DFT results

1. isolated neutral Ne–Sr atom pair, lowest electronic state found, relative to the separated-atom limit: scalar-relativistic PBE0 (remark: not checked against measurements) interaction potential at an internuclear distance of 0.5 Å 801.8 eV, interaction potential at an internuclear distance of 0.6 Å 468.1 eV, interaction potential at an internuclear distance of 0.7 Å 274.6 eV, interaction potential at an internuclear distance of 0.8 Å 165.3 eV, interaction potential at an internuclear distance of 0.9 Å 104.3 eV, interaction potential at an internuclear distance of 1 Å 68.71 eV
2. isolated neutral Rb–Ta atom pair, lowest electronic state found, relative to the separated-atom limit: scalar-relativistic PBE0 (remark: not checked against measurements) interaction potential at an internuclear distance of 0.8 Å 562.6 eV, interaction potential at an internuclear distance of 0.9 Å 350.9 eV, interaction potential at an internuclear distance of 1 Å 224.3 eV
3. isolated neutral Co–La atom pair, lowest electronic state found, relative to the separated-atom limit: scalar-relativistic PBE0 (remark: not checked against measurements) interaction potential at an internuclear distance of 1.3 Å 25.72 eV, interaction potential at an internuclear distance of 1.4 Å 13.64 eV, interaction potential at an internuclear distance of 1.5 Å 6.257 eV, interaction potential at an internuclear distance of 1.6 Å 1.875 eV, interaction potential at an internuclear distance of 1.8 Å -1.814 eV, interaction potential at an internuclear distance of 2 Å -2.336 eV
4. an isolated pair of neutral Mg and Ge atoms, lowest electronic state found, relative to the separate atoms: scalar-relativistic ωB97M-V (remark: not checked against measurements) interaction potential at an internuclear distance of 0.2 Å 7351.4 eV, interaction potential at an internuclear distance of 0.25 Å 4650.3 eV, interaction potential at an internuclear distance of 0.3 Å 3044.4 eV, interaction potential at an internuclear distance of 0.35 Å 2063.9 eV, interaction potential at an internuclear distance of 0.4 Å 1441.1 eV, interaction potential at an internuclear distance of 0.45 Å 1036.5 eV
5. an isolated pair of neutral Mn and Rb atoms, lowest electronic state found, relative to the separate atoms: scalar-relativistic PBE0 (remark: not checked against measurements) interaction potential at an internuclear distance of 1.2 Å 50.23 eV, interaction potential at an internuclear distance of 1.3 Å 33.49 eV, interaction potential at an internuclear distance of 1.4 Å 22.62 eV, interaction potential at an internuclear distance of 1.5 Å 15.56 eV, interaction potential at an internuclear distance of 1.6 Å 10.99 eV, interaction potential at an internuclear distance of 1.8 Å 5.775 eV
6. isolated neutral H–Au atom pair, lowest electronic state found, relative to the separated-atom limit: scalar-relativistic CCSD(T) (remark: not checked against measurements) interaction potential at an internuclear distance of 0.07 Å 8518.6 eV, interaction potential at an internuclear distance of 0.1 Å 4843.9 eV, interaction potential at an internuclear distance of 0.125 Å 3306.1 eV, interaction potential at an internuclear distance of 0.15 Å 2356.7 eV, interaction potential at an internuclear distance of 0.2 Å 1305.3 eV, interaction potential at an internuclear distance of 0.25 Å 797.0 eV
7. isolated neutral Tc–Hg atom pair, lowest electronic state found, relative to the separated-atom limit: scalar-relativistic MP2 (remark: not checked against measurements) interaction potential at an internuclear distance of 1.5 Å 34.66 eV, interaction potential at an internuclear distance of 1.6 Å 23.86 eV, interaction potential at an internuclear distance of 1.8 Å 11.22 eV, interaction potential at an internuclear distance of 2 Å 4.875 eV, interaction potential at an internuclear distance of 2.2 Å 1.840 eV, interaction potential at an internuclear distance of 2.4 Å 0.588 eV
8. isolated neutral Kr–Rh atom pair, lowest electronic state found, relative to the separated-atom limit: scalar-relativistic r²SCAN (remark: not checked against measurements) interaction potential at an internuclear distance of 1.3 Å 48.06 eV, interaction potential at an internuclear distance of 1.4 Å 31.10 eV, interaction potential at an internuclear distance of 1.5 Å 20.14 eV, interaction potential at an internuclear distance of 1.6 Å 12.99 eV, interaction potential at an internuclear distance of 1.8 Å 5.111 eV, interaction potential at an internuclear distance of 2 Å 1.779 eV
9. an isolated pair of neutral Ne and Y atoms, lowest electronic state found, relative to the separate atoms: scalar-relativistic CCSD(T) (remark: not checked against measurements) interaction potential at an internuclear distance of 2.6 Å 0.296 eV, interaction potential at an internuclear distance of 2.8 Å 0.205 eV, interaction potential at an internuclear distance of 3 Å 0.143 eV, interaction potential at an internuclear distance of 3.25 Å 0.089 eV
10. isolated neutral Fe–Kr atom pair, lowest electronic state found, relative to the separated-atom limit: scalar-relativistic MP2 (remark: not checked against measurements; far from CCSD(T), as second order isn't enough) interaction potential at an internuclear distance of 1.4 Å 19.24 eV
11. isolated neutral Ru–Tl atom pair, lowest electronic state found, relative to the separated-atom limit: scalar-relativistic CCSD(T) (remark: not checked against measurements) interaction potential at an internuclear distance of 0.7 Å 1286.6 eV, interaction potential at an internuclear distance of 0.8 Å 758.0 eV, interaction potential at an internuclear distance of 0.9 Å 459.9 eV, interaction potential at an internuclear distance of 1 Å 289.1 eV
12. an isolated pair of neutral N and V atoms, lowest electronic state found, relative to the separate atoms: scalar-relativistic r²SCAN (remark: not checked against measurements; r2SCAN's free V atom has a configuration that isn't the lowest in CCSD(T)) interaction potential at an internuclear distance of 1.3 Å -2.605 eV, interaction potential at an internuclear distance of 1.4 Å -4.198 eV
13. isolated neutral Kr–In atom pair, lowest electronic state found, relative to the separated-atom limit: scalar-relativistic PBE0 (remark: not checked against measurements) interaction potential at an internuclear distance of 0.7 Å 887.0 eV, interaction potential at an internuclear distance of 0.8 Å 543.4 eV, interaction potential at an internuclear distance of 0.9 Å 334.2 eV, interaction potential at an internuclear distance of 1 Å 211.2 eV, interaction potential at an internuclear distance of 1.1 Å 138.0 eV, interaction potential at an internuclear distance of 1.2 Å 92.73 eV
14. isolated neutral As–Nb atom pair, lowest electronic state found, relative to the separated-atom limit: scalar-relativistic Hartree-Fock (remark: not checked against measurements) interaction potential at an internuclear distance of 0.7 Å 641.3 eV, interaction potential at an internuclear distance of 0.8 Å 392.0 eV, interaction potential at an internuclear distance of 0.9 Å 251.8 eV, interaction potential at an internuclear distance of 1 Å 165.7 eV, interaction potential at an internuclear distance of 1.1 Å 109.6 eV, interaction potential at an internuclear distance of 1.2 Å 72.84 eV
15. isolated neutral He–Sn atom pair, lowest electronic state found, relative to the separated-atom limit: scalar-relativistic r²SCAN (remark: not checked against measurements) interaction potential at an internuclear distance of 2.4 Å 0.084 eV, interaction potential at an internuclear distance of 2.6 Å 0.036 eV
16. isolated neutral P–V atom pair, lowest electronic state found, relative to the separated-atom limit: scalar-relativistic Hartree-Fock (remark: not checked against measurements) interaction potential at an internuclear distance of 0.15 Å 11785.4 eV, interaction potential at an internuclear distance of 0.2 Å 6753.0 eV, interaction potential at an internuclear distance of 0.25 Å 4314.7 eV, interaction potential at an internuclear distance of 0.3 Å 2902.2 eV, interaction potential at an internuclear distance of 0.35 Å 1972.8 eV, interaction potential at an internuclear distance of 0.4 Å 1386.0 eV
17. isolated neutral Ca–Ir atom pair, lowest electronic state found, relative to the separated-atom limit: scalar-relativistic MP2 (remark: not checked against measurements; lacks spin-orbit coupling, which matters here) interaction potential at an internuclear distance of 1 Å 138.6 eV, interaction potential at an internuclear distance of 1.1 Å 84.88 eV, interaction potential at an internuclear distance of 1.2 Å 51.55 eV, interaction potential at an internuclear distance of 1.3 Å 30.42 eV, interaction potential at an internuclear distance of 1.4 Å 17.04 eV, interaction potential at an internuclear distance of 1.8 Å -0.765 eV
18. isolated neutral Se–Zr atom pair, lowest electronic state found, relative to the separated-atom limit: scalar-relativistic ωB97M-V (remark: not checked against measurements) interaction potential at an internuclear distance of 0.3 Å 8623.0 eV, interaction potential at an internuclear distance of 0.35 Å 5807.3 eV, interaction potential at an internuclear distance of 0.4 Å 4019.0 eV, interaction potential at an internuclear distance of 0.45 Å 2897.4 eV, interaction potential at an internuclear distance of 0.5 Å 2148.1 eV, interaction potential at an internuclear distance of 0.6 Å 1141.1 eV
19. isolated neutral Ca–I atom pair, lowest electronic state found, relative to the separated-atom limit: scalar-relativistic MP2 (remark: not checked against measurements) interaction potential at an internuclear distance of 0.6 Å 1048.9 eV, interaction potential at an internuclear distance of 0.7 Å 628.3 eV, interaction potential at an internuclear distance of 0.8 Å 403.4 eV, interaction potential at an internuclear distance of 0.9 Å 271.3 eV, interaction potential at an internuclear distance of 1 Å 187.5 eV, interaction potential at an internuclear distance of 1.1 Å 130.2 eV
20. isolated neutral Kr–Cs atom pair, lowest electronic state found, relative to the separated-atom limit: scalar-relativistic r²SCAN (remark: not checked against measurements) interaction potential at an internuclear distance of 1.3 Å 93.33 eV, interaction potential at an internuclear distance of 1.4 Å 68.19 eV, interaction potential at an internuclear distance of 1.5 Å 50.32 eV, interaction potential at an internuclear distance of 1.6 Å 37.16 eV, interaction potential at an internuclear distance of 1.8 Å 20.42 eV, interaction potential at an internuclear distance of 2 Å 11.26 eV
21. isolated neutral H–Zr atom pair, lowest electronic state found, relative to the separated-atom limit: scalar-relativistic LDA (remark: not checked against measurements) interaction potential at an internuclear distance of 0.25 Å 528.7 eV, interaction potential at an internuclear distance of 0.3 Å 365.1 eV, interaction potential at an internuclear distance of 0.35 Å 264.2 eV, interaction potential at an internuclear distance of 0.4 Å 195.5 eV, interaction potential at an internuclear distance of 0.45 Å 146.4 eV, interaction potential at an internuclear distance of 0.5 Å 110.3 eV
22. isolated neutral Kr–I atom pair, lowest electronic state found, relative to the separated-atom limit: scalar-relativistic PBE0 (remark: not checked against measurements) interaction potential at an internuclear distance of 2.2 Å 3.900 eV, interaction potential at an internuclear distance of 2.4 Å 1.905 eV, interaction potential at an internuclear distance of 2.6 Å 0.891 eV, interaction potential at an internuclear distance of 2.8 Å 0.394 eV, interaction potential at an internuclear distance of 3 Å 0.160 eV, interaction potential at an internuclear distance of 3.25 Å 0.040 eV
23. isolated neutral Hf–Ta atom pair, lowest electronic state found, relative to the separated-atom limit: scalar-relativistic r²SCAN (remark: not checked against measurements) interaction potential at an internuclear distance of 0.4 Å 9984.4 eV, interaction potential at an internuclear distance of 0.45 Å 6948.3 eV, interaction potential at an internuclear distance of 0.5 Å 4896.8 eV, interaction potential at an internuclear distance of 0.6 Å 2496.6 eV, interaction potential at an internuclear distance of 0.7 Å 1331.1 eV, interaction potential at an internuclear distance of 0.8 Å 748.3 eV
24. isolated neutral P–Kr atom pair, lowest electronic state found, relative to the separated-atom limit: scalar-relativistic r²SCAN (remark: not checked against measurements) interaction potential at an internuclear distance of 1.8 Å 5.279 eV, interaction potential at an internuclear distance of 2 Å 2.976 eV, interaction potential at an internuclear distance of 2.2 Å 2.053 eV, interaction potential at an internuclear distance of 2.4 Å 1.511 eV, interaction potential at an internuclear distance of 2.6 Å 0.843 eV, interaction potential at an internuclear distance of 2.8 Å 0.458 eV
25. an isolated pair of neutral Li and Mg atoms, lowest electronic state found, relative to the separate atoms: scalar-relativistic r²SCAN (remark: not checked against measurements) interaction potential at an internuclear distance of 0.05 Å 7508.8 eV, interaction potential at an internuclear distance of 0.07 Å 4826.6 eV, interaction potential at an internuclear distance of 0.1 Å 2908.1 eV, interaction potential at an internuclear distance of 0.125 Å 2056.1 eV, interaction potential at an internuclear distance of 0.15 Å 1516.1 eV, interaction potential at an internuclear distance of 0.2 Å 900.9 eV
26. an isolated pair of neutral La and Au atoms, lowest electronic state found, relative to the separate atoms: scalar-relativistic PBE0 (remark: not checked against measurements) interaction potential at an internuclear distance of 0.9 Å 553.3 eV, interaction potential at an internuclear distance of 1 Å 342.6 eV, interaction potential at an internuclear distance of 1.1 Å 213.4 eV, interaction potential at an internuclear distance of 1.2 Å 134.3 eV, interaction potential at an internuclear distance of 1.3 Å 85.16 eV, interaction potential at an internuclear distance of 1.4 Å 54.16 eV
27. isolated neutral As–Ba atom pair, lowest electronic state found, relative to the separated-atom limit: scalar-relativistic PBE0 (remark: not checked against measurements) interaction potential at an internuclear distance of 2.2 Å -0.265 eV, interaction potential at an internuclear distance of 2.4 Å -1.469 eV
28. isolated neutral Rh–Sb atom pair, lowest electronic state found, relative to the separated-atom limit: scalar-relativistic LDA (remark: not checked against measurements) interaction potential at an internuclear distance of 1.4 Å 40.62 eV, interaction potential at an internuclear distance of 1.5 Å 23.76 eV, interaction potential at an internuclear distance of 1.6 Å 12.85 eV, interaction potential at an internuclear distance of 1.8 Å 1.421 eV, interaction potential at an internuclear distance of 2 Å -2.905 eV, interaction potential at an internuclear distance of 2.2 Å -4.120 eV
29. isolated neutral Ti–Cd atom pair, lowest electronic state found, relative to the separated-atom limit: scalar-relativistic ωB97M-V (remark: not checked against measurements) interaction potential at an internuclear distance of 0.7 Å 574.7 eV, interaction potential at an internuclear distance of 0.8 Å 342.4 eV, interaction potential at an internuclear distance of 0.9 Å 214.5 eV, interaction potential at an internuclear distance of 1 Å 139.3 eV, interaction potential at an internuclear distance of 1.1 Å 92.43 eV, interaction potential at an internuclear distance of 1.2 Å 62.20 eV
30. isolated neutral Te–Xe atom pair, lowest electronic state found, relative to the separated-atom limit: scalar-relativistic r²SCAN (remark: not checked against measurements) interaction potential at an internuclear distance of 0.8 Å 802.6 eV, interaction potential at an internuclear distance of 0.9 Å 516.4 eV, interaction potential at an internuclear distance of 1 Å 335.5 eV, interaction potential at an internuclear distance of 1.1 Å 223.9 eV, interaction potential at an internuclear distance of 1.2 Å 153.4 eV, interaction potential at an internuclear distance of 1.3 Å 107.2 eV
31. isolated neutral B–Pb atom pair, lowest electronic state found, relative to the separated-atom limit: scalar-relativistic Hartree-Fock (remark: not checked against measurements; lacks spin-orbit coupling, which matters here) interaction potential at an internuclear distance of 0.8 Å 144.9 eV, interaction potential at an internuclear distance of 0.9 Å 91.30 eV, interaction potential at an internuclear distance of 1 Å 59.22 eV, interaction potential at an internuclear distance of 1.1 Å 39.17 eV, interaction potential at an internuclear distance of 1.2 Å 26.17 eV, interaction potential at an internuclear distance of 1.3 Å 17.48 eV
32. isolated neutral Cd–Sb atom pair, lowest electronic state found, relative to the separated-atom limit: scalar-relativistic CCSD(T) (remark: not checked against measurements) interaction potential at an internuclear distance of 2.6 Å 0.234 eV, interaction potential at an internuclear distance of 2.8 Å 0.012 eV